Computed values

Ru (elemental ruthenium) (space group P63/mmc), Cl-F pair (both atoms off-center substitutionals on Ru sites), 96 sites, Cl–F distance 2.58 Å, site-to-site distance 2.71 Å, zero shared host neighbours, Cl 4-fold and F 3-fold coordinated by Ru by r²SCAN => d_min(F-Ru) 2.12 angstrom, distance of the fluorine atom from its nominal lattice position 0.78 angstrom